Simulation summary

LAK run on B2 CoAl (space group Pm-3m) (remark: in its own antiferromagnetic order) finished: net spin moment = 0.00 μ_B/atom
r2SCAN+U+rVV10 run on MoOCl2 (space group C2/m) (remark: in its own antiferromagnetic order) finished: net spin moment = 0.00 μ_B/atom
DFT (PBEsol) run on Heusler Ru2MnGe (remark: in its own antiferromagnetic order) finished: net spin moment = 0.00 μ_B/atom
optB88-vdW run on LaV2Al20 (space group Fd-3m) finished: net spin moment = 0.00 μ_B/atom
LAK run on wolframite NiWO4 (remark: in its own antiferromagnetic order) finished: net spin moment = 0.00 μ_B/atom
vdW-DF3-opt2 run on VCl3 (space group R-3) finished: net spin moment = 0.50 μ_B/atom
vdW-DF-cx run on EuF2 (space group Fm-3m) finished: net spin moment = 2.33 μ_B/atom
LAK run on L21 Ni2MnIn finished: net spin moment = 1.38 μ_B/atom; vs measured: saturation moment per atom = 1.1 μB